First-principles data

When a free-standing (010) film of 2 cation layers cut from non-polar orthorhombic (Pbcn) HfO2 (indexed on a 4.9 × 5.7 × 5.2 Å cell, bare) is calculated with LDA on r2SCAN+rVV10 geometries (remark: not checked against measurements), the specific surface energy (mean of both faces) is 1.57 J/m2, the excess energy over the monoclinic bulk crystal (space group P21/c) is 1430.7 meV per cation, the total energy of the corresponding bulk phase relative to the bulk m-phase (P21/c) is 184.9 meV per cation and the vacuum-level difference ΔE_vac between the two sides (absolute value) is 0.00 eV.